crystal & symmetry & case & functional & remark & result \\
\hline
SmMgPt (10-10) surface & P-62m, hexagonal & - & DFT-r2SCAN & - & surface energy 1.19 J/m2 \\
V4GaSnC2 & P-6m2 & - & DFT-r2SCAN & - & shear modulus 106 GPa; Young's modulus of elasticity 261 GPa \\
BaTe$_3$ & P-42$_1$m, tetragonal & - & DFT-HSE06 & - & heat of formation -1.03 eV per atom \\
Cs3MnCl5 & I4/mcm & - & r2SCAN+U+rVV10 & the magnetic order is undecided & largest site-resolved magnetic moment 4.30 μB; spontaneous magnetization 0.00 T; magnetic energy difference ΔE = E$_{other}$ − E$_{FM}$ (lowest-energy other order) 0.0 meV per magnetic atom \\
Ta$_5$S$_2$ & I4/mmm, tetragonal & - & r2SCAN+rVV10 & - & heat of formation -0.61 eV per atom \\
NbRh (100) surface & P4/mmm, tetragonal & - & DFT-r2SCAN & - & surface energy 2.60 J/m2 \\
KInSe$_2$ (102) surface & I-42d, tetragonal & - & r2SCAN+rVV10 & - & surface energy 0.46 J/m2 \\
GeNdPd2 & Pnma & (101) face & the study of a molecule's splitting in DFT (r2SCAN, on a path from the gas that only a learned potential relaxed) & on (101) & dissociative adsorption barrier of gas-phase H$_2$S (r2SCAN) 0.00 eV \\
Sr$_7$ZnAl$_{12}$O$_{24}$Se$_2$ & R3m, rhombohedral & - & DFT-HSE06 & - & heat of formation -3.01 eV per atom \\
Sc$_6$Se$_2$S$_3$ & C2/m, monoclinic & - & DFT-r2SCAN & - & D$_{calc}$ 3.99 g/cm³; E$_{compound}$ − E$_{competing}$ phases 53 meV per atom; cohesive energy per atom 5.26 eV per atom; D(E$_F$) 0.47 per eV per atom \\
GdY$_3$Te$_4$I$_4$ & Cmm2, orthorhombic & - & DFT-r2SCAN & - & shear modulus 11 GPa; Young's modulus of elasticity 26 GPa \\
Sr$_{16}$CaZn$_7$P$_{16}$ & P1, triclinic & - & HSEsol & - & calculated fundamental gap including spin–orbit effects 1.57 eV; D$_{calc}$ 3.95 g/cm³; E$_{compound}$ − E$_{competing}$ phases 14 meV per atom \\
Ir$_2$S$_7$ & P2$_1$/m, monoclinic & neutral V$_\text{S}$, under sulfur-rich conditions & r2SCAN+rVV10 & - & formation energy 0.89 eV \\
Al7VW12O48 & P1 & - & DFT-r2SCAN & - & D$_{calc}$ 5.05 g/cm³; E$_{compound}$ − E$_{competing}$ phases 16 meV per atom; cohesive energy per atom 6.42 eV per atom \\
Ca$_8$Ge$_7$AsO$_{24}$ & P-1, triclinic & - & DFT-PBEsol & - & D$_{calc}$ 5.07 g/cm³; E$_{compound}$ − E$_{competing}$ phases 80 meV per atom; D(E$_F$) 0.10 per eV per atom \\
orthorhombic BiNbO$_4$ & - & - & G0W0@r2SCAN (with r2SCAN's spin-orbit coupling added) & - & calculated direct bandgap E$_g$,dir (G0W0 with SOC) 4.38 eV; calculated direct QP gap minus fundamental QP gap (G_0W_0, SOC included) 0.06 eV \\
Zr$_2$TiN (001) surface & Immm, orthorhombic & - & the study of adsorption in BEEF-vdW (on RPBE's structures) & - & BEEF-vdW error estimate for E$_{ads}$(H) 0.13 eV \\
Ag$_{24}$TeS$_7$F$_8$ (11-20) surface & R3, rhombohedral & - & DFT-r2SCAN & - & surface energy 0.37 J/m2 \\
Ti$_2$MnOs (210) surface & Fm-3m, cubic & - & DFT-r2SCAN & - & workfunction 3.90 eV \\
murdochite-type Ni6MnO8 & Fm-3m & (100) surface, on: anion & r2SCAN+U & - & anion-site hydrogen adsorption energy ΔE$_{ads}$ -1.02 eV \\
Ru$_2$SeS$_3$ & P2$_1$, monoclinic & As$_\text{Se}$ & the study of a defect (r2SCAN, against HSE06's band edges) & - & ΔH$_f$ of the defect at E$_F$ = E$_{VBM}$ + E$_g$/2 in its most favorable growth limit 1.05 eV \\
Cs$_2$CdS$_2$ & Ibam, orthorhombic & - & G0W0@r2SCAN (with r2SCAN's spin-orbit coupling added) & - & calculated direct bandgap E$_g$,dir (G0W0 with SOC) 4.10 eV; calculated direct QP gap minus fundamental QP gap (G_0W_0, SOC included) 0.01 eV \\
Ga$_8$Te$_{12}$Se$_3$ & C2/c, monoclinic & - & DFT-HSE06 & - & calculated minimum direct band gap 1.19 eV; calculated fundamental gap including spin–orbit effects 1.10 eV \\
ScZr$_3$ & Pm-3m, cubic & - & DFT-r2SCAN & - & cell volume per atom 23.4 Å³ per atom \\